## orthorhombic PdTe2Se4 (Cmmm, #65)
r²SCAN+rVV10 results
states at Fermi level with spin-orbit coupling: 0.49 per eV per atom